DFT results

r2SCAN+D3(BJ) run on rock salt magnesium selenide, Se-site C, 1 in every 27 substituted (remark: doubtful: it includes the strain energy of another functional's geometry) finished: substitution energy = 6.84 eV
LDA run on Sn3Si5C6Ge2 in P1, Pb substituting for Si (site 5 of 5), 1 in 10 (remark: doubtful: it includes the strain energy of another functional's geometry) finished: substitution energy = 1.50 eV
PBEsol+D3(BJ) run on In6P2AsSb3 in Pmm2, #25, In-site Cd (site 6 of 6), 1 in every 12 substituted (remark: doubtful: it includes the strain energy of another functional's geometry) finished: substitution energy = 0.64 eV
r2SCAN+rVV10 run on A15 PtNb3 in Pm-3n, #223, Nb-site Pb, 1 in every 24 substituted finished: substitution energy = 1.15 eV
SCAN run on tungsten tetrachloride oxide (WOCl4) in I4, #79, W-site Ta, 1 in every 5 substituted (remark: doubtful: it includes the strain energy of another functional's geometry) finished: substitution energy = -1.09 eV
PBEsol run on Ni5Pt5Co2Fe4 in Amm2, #38, Pt-site Ag (next to 2 Co, 4 Fe, 2 Ni and 4 Pt), 1 in every 10 substituted finished: substitution energy = 1.15 eV
OFR2 run on sodium yttrium diphosphate (NaYP2O7) in P2_1, #4, P-site Sb (site 1 of 2), 1 in every 8 substituted (remark: doubtful: it includes the strain energy of another functional's geometry) finished: substitution energy = 4.78 eV
HSE06 run on TaAlPb2O6 in R-3, #148, Al-site Zn, 1 in every 4 substituted (remark: doubtful: it includes the strain energy of another functional's geometry) finished: substitution energy = 6.68 eV
PBEsol run on FeNb4P in P4/mcc, #124, Nb-site Zr, 1 in every 16 substituted finished: substitution energy = -0.09 eV
PET-OMat-S (machine-learned potential) run on In7P3As4 in R3, #146, As-site Sn (site 2 of 2), 1 in every 8 substituted finished: substitution energy = 1.28 eV
PBEsol run on Rh3Cr in P-6m2, #187, Rh-site Cu (next to 3 Cr and 9 Rh), 1 in every 27 substituted finished: substitution energy = 0.81 eV
PET-MAD-S 1.6 (machine-learned potential) run on MgTi2Nb in P4/mmm, V substituting for Ti, 1 in 16 (remark: doubtful: it relaxed to a cell whose proportions differ from the given one's by over 8%) finished: substitution energy = 0.26 eV